{"compound": "matlockite-type BiClO", "method": "HSE06+D3", "calculated direct gap Eg^dir [eV]": 4.19, "mass per unit volume [g cm⁻³]": 8.02, "E_hull (compound itself excluded from the hull) [meV atom⁻¹]": -119, "observed": "smallest direct gap 3.5 eV (298 K, optical absorption), density 7.72 g/cm³ (bismoclite)"}
{"compound": "orpiment (As2S3)", "method": "r2SCAN+rVV10", "interlayer slip barrier per unit area [meV/Å^2]": 5.50, "sliding barrier ΔE_slide (larger value if there are two inequivalent gaps) [meV/Å^2]": 5.50}
{"compound": "B4C", "space_group": "Cm, #8", "method": "r2SCAN+rVV10 with independent particles and HSE06's gap", "Abbe number (νd)": 27.2, "spread of the absorption onset energy E_onset between polarisations [eV]": 0.14, "ε∞ (IPA)": 6.67, "maximum theoretical power conversion efficiency (PCE) of a solar absorber layer 500 nm thick [%]": 0.0, "α at λ = 589 nm [per μm]": 0.00}
{"compound": "intermetallic Li2Ca2Cu15(11-20) slab", "space_group": "R-3m, #166", "method": "r²SCAN", "surface formation energy [J m-2]": 1.33}
{"compound": "InS2Tl-III", "space_group": "P63/mmc, #194", "method": "r2SCAN+rVV10", "mass per unit volume [g cm⁻³]": 6.71, "E_hull (compound itself excluded from the hull) [meV atom⁻¹]": -32, "E_coh [eV atom⁻¹]": 3.49}
{"compound": "CdSn2As2", "space_group": "R-3m", "method": "r2SCAN+rVV10", "hyperbolic window width ΔE [eV]": 0.00, "chroma √(a*² + b*²)": 7, "L* colour parameter": 82, "redness (a*)": 0.00, "b* (yellowness/blueness)": -7, "smallest principal plasma frequency ħω_p [eV]": 4.53}
{"compound": "MgPd5Te (magnesium palladium telluride)", "space_group": "P4/mmm, #123", "system": "wavelength: 633, thickness: 10", "method": "GGA-PBEsol", "smallest principal plasma frequency ħω_p [eV]": 2.78, "second-largest principal plasma energy ħω_p as a fraction of the largest": 0.69, "R(633 nm) [%]": 66, "plasmonic quality factor −ε1/ε2 at 633 nm": 0.48, "L* colour parameter": 84, "redness (a*)": 0.00}
{"compound": "quadruple perovskite Cu3Fe4NdO12", "system": "gap: HSE06, wavelength: 589, thickness: 30", "method": "an independent-particle absorption spectrum (r2SCAN+U, shifted to HSE06's gap)", "remark": "4f levels left out", "calculated optical absorption edge minus bandgap [eV]": 0.01, "refractive index at 589 nm": 4.15, "Δn(589 nm)": 0.000}
{"compound": "rhodonite (MnO3Si)", "space_group": "P-1, #2", "system": "(0 1 -1) surface plane", "method": "r2SCAN+U", "IP [eV]": 5.90}
{"compound": "Ta6Zn7", "space_group": "R-3m", "system": "(10-14) surface", "method": "r²SCAN", "surface formation energy [J m-2]": 2.45}
{"compound": "Ni6SbTe2(0 0 1) slab", "space_group": "I4mm, #107", "system": "nonmagnetic calculation", "method": "r2SCAN+rVV10", "surface formation energy [J m-2]": 0.60}
{"compound": "ZrNi3Ge2 (zirconium nickel germanide)", "space_group": "C2/m, #12", "method": "r2SCAN, at 300 K with vibrations", "equilibrium volume at 300 K (r2SCAN + phonons) [Å³ per atom]": 13.99}
{"compound": "Hf2TiN (hafnium titanium nitride)", "space_group": "P63/mmc, #194", "method": "r2SCAN, from the optical spectrum", "plasma frequency of the Drude term [eV]": 3.49}
{"compound": "perovskite O3ScTb", "method": "r2SCAN with the gap of HSE06, with independent particles", "imaginary part of the film's refractive index at 193 nm": 0.04, "index of refraction of the film at 193 nm": 2.69}
{"compound": "ScIr3B2 (scandium iridium boride)", "space_group": "P6/mmm, #191", "method": "r²SCAN", "⟨ε2^inter⟩ (λ = 800–2500 nm)": 13.6, "volume-normalized absorption cross-section of a small spherical particle in water, averaged over λ = 700–1350 nm [μm² per μm³]": 3.7, "volume-normalized absorption cross-section of a small spherical particle in water, averaged over λ = 400–700 nm [μm² per μm³]": 10.4}
{"compound": "BeGe2N4Zn", "space_group": "Pc, #7", "system": "temperature: 300", "method": "r²SCAN", "phonon thermal conductivity along the c axis at 300 K from r2SCAN Boltzmann transport calculations [W m-1 K-1]": 45.27}
{"compound": "intermetallic Mn3Pt5", "space_group": "Cmmm, #65", "method": "r²SCAN", "hyperbolic window width ΔE [eV]": 0.00, "chroma √(a*² + b*²)": 4, "L* colour parameter": 82, "redness (a*)": -2, "b* (yellowness/blueness)": -3, "smallest principal plasma frequency ħω_p [eV]": 4.16}
{"compound": "PbHg2O4", "space_group": "Pbam", "method": "HSE", "calculated electronic band gap [eV]": 0.43}
{"compound": "ZnTi6N4 (zinc titanium nitride)", "space_group": "P63/mmc, #194", "system": "(10-16) surface plane", "method": "r²SCAN", "surface formation energy [J m-2]": 2.14}
{"compound": "LaBO3", "space_group": "Pnma", "system": "(210) surface", "method": "r2SCAN+rVV10", "surface formation energy [J m-2]": 1.02}
{"compound": "Sc3PbO (scandium lead oxide)", "space_group": "Pm-3m, #221", "method": "r2SCAN+rVV10", "heat of formation [eV atom⁻¹]": -1.54}
{"compound": "Sc3Ga5O12 (scandium gallium oxide)", "space_group": "Ia-3d, #230", "method": "HSE", "heat of formation [eV atom⁻¹]": -2.57}
{"compound": "Ho2Be2GeO7", "space_group": "P-421m", "method": "r2SCAN+rVV10", "mass per unit volume [g cm⁻³]": 6.92, "E_hull (compound itself excluded from the hull) [meV atom⁻¹]": -10}
{"compound": "MgZrO3 (magnesium zirconium oxide)", "space_group": "R3c, #161", "method": "strained cells' levels (r2SCAN, without spin-orbit coupling)", "deformation potential E_def of the valence band [eV]": 2.2}
{"compound": "CaHfN2 (calcium hafnium nitride)", "space_group": "R-3m, #166", "method": "r²SCAN", "heat of formation [eV atom⁻¹]": -1.82}
{"compound": "zabuyelite (CLi2O3)", "system": "(0 0 1) surface plane", "method": "r²SCAN", "surface formation energy [J m-2]": 0.26}
{"compound": "ordered Mg0.25Zn0.75Se(1 0 2) slab", "space_group": "I-42m, #121", "method": "r²SCAN", "IP [eV]": 6.11}
{"compound": "LiHgI3 (lithium mercury iodide)", "space_group": "Cmc21, #36", "system": "(1 9 0) surface plane", "method": "r2SCAN+rVV10", "remark": "perhaps lowered by a distortion", "surface formation energy [J m-2]": 0.18}
{"compound": "Na3AlF6 (sodium aluminum fluoride)", "space_group": "P21/c, #14", "system": "(0 0 1) surface plane", "method": "r2SCAN+rVV10", "surface formation energy [J m-2]": 0.74}
{"compound": "Hf2ZrN4 (hafnium zirconium nitride)", "space_group": "Cmcm, #63", "method": "r²SCAN", "calculated Kane energy parameter of the lowest vertical band-to-band transition [eV]": 0.01}
{"compound": "ordered Hg0.5Cd0.5Te", "space_group": "R3m, #160", "method": "r2SCAN+rVV10", "lattice thermal conductivity along the a axis at 300 K from the Boltzmann transport equation with r2SCAN [W m-1 K-1]": 1.18, "b-axis lattice thermal conductivity at 300 K from the Boltzmann transport equation with r2SCAN [W m-1 K-1]": 1.18, "phonon thermal conductivity along the c axis at 300 K from r2SCAN Boltzmann transport calculations [W m-1 K-1]": 0.91, "phonon MFP at 50% of cumulative κL at 300 K from the Boltzmann transport equation with r2SCAN [nm]": 14.4, "directionally averaged lattice thermal conductivity κl at 300 K for a monoisotopic composition (Peierls–Boltzmann equation, r2SCAN) [W m-1 K-1]": 1.09, "four-phonon (4ph) share of scattering among the phonons responsible for heat transport at 300 K from the Peierls–Boltzmann equation in r2SCAN [%]": 44.1}
{"compound": "ordered Ba0.25Sr0.75TiO3", "space_group": "P4/mmm, #123", "system": "gap: own, wavelength: 589, thickness: 500", "method": "r2SCAN with independent particles and r2SCANh's gap, at long wavelengths", "zero-frequency IPA refractive index n(0)": 2.27, "zero-frequency birefringence at the independent-particle level": 0.001}